Calculated properties

r²SCAN predicts that Al in an interstitial position (Alᵢ) in orthorhombic Ti₄GeN₂ (#63) has a difference in total cell magnetic moment (with minus without one interstitial Al atom) of 0.00 Bohr magnetons.